Computed values

| crystal | symmetry | system | theory | remark | result |
|---|---|---|---|---|---|
| bare GaN(10-10) | - | O atom (bonded to C, and to Ga of the surface) of intact adsorbed Mo(CO)6, coverage 1.01 per nm² | r2SCAN+rVV10 | - | O–C bond length 1.27 Å; O–Ga bond length to the surface 2.05 Å; height along the surface normal, measured from the adsorbate-free slab's topmost heavy atom 1.4 Å |
| hydroxylated monoclinic ZrO2(-111) surface (4.5 bridging OH/nm²) | - | O atom (in C9H17N2O3Zr; bonded to C and O, and to Zr of the surface) of the adsorbed product of the step O-Zr(C5H5)(NMe2)2* + O3 → O-Zr(C5H5)(NMe2)(NMeCH2-OOOH)* (earlier: ZrCp(NMe2)3 binds at O-H and loses NMe2 as HNMe2), coverage 0.75 × 10¹⁴ cm⁻² | r2SCAN+rVV10 | the product may have lower forms | O–C bond length 1.48 Å; internuclear distance of the oxygen-oxygen bond 1.49 Å; O–Zr bond length to the surface 2.45 Å; height along the surface normal, measured from the adsorbate-free slab's topmost heavy atom 0.5 Å |
| Ru(0001) slab with H adatoms in threefold fcc sites at full monolayer coverage | - | O atom (in a molecule with no bond to the surface; bonded to C and Al) of intact adsorbed AlMe2(OiPr), coverage 0.99 × 10¹⁴ cm⁻² | r2SCAN+rVV10 | at best metastable, as a reacted form is lower | O–C bond length 1.39 Å; O–Al bond length 1.71 Å; height along the surface normal, measured from the adsorbate-free slab's topmost heavy atom 3.6 Å |
| 4H-silicon carbide | No. 186 | Be–O defect pair (Be_Si–O_i), 4H, q = -1, Cs symmetry | RPBE at r2SCAN's lattice | - | d(O–C) at the defect 1.367 Å; d(Be–O) at the defect 1.771 Å |
| (0001)-oriented α-Al2O3 with its surface hydroxylated to 15.3 bridging OH per nm² | - | O atom (in C4FeO4; bonded to C; 2.7 Å above the adsorbate-free surface's top heavy atom; one of 2 alike) of the adsorbed product of the step Fe(CO)5 → Fe(CO)4* + CO, coverage 0.73 × 10¹⁴ cm⁻² | r2SCAN+rVV10 | the product may have lower forms | O–C bond length 1.15 Å |
| amorphous HfO2 surface at a coverage of 6.7 OH per nm² | - | O atom (bonded to C and Ti, and to Hf of the surface; one of 3 alike) of intact adsorbed Ti(OMe)4, coverage 0.84 × 10¹⁴ cm⁻² | r2SCAN+rVV10 | one small patch, and a learned potential made the glass; a bond of the surface opens | O–C bond length 1.42 Å; O–Ti bond length 1.96 Å; O–Hf bond length to the surface 2.20 Å; height along the surface normal, measured from the adsorbate-free slab's topmost heavy atom -1.4 Å |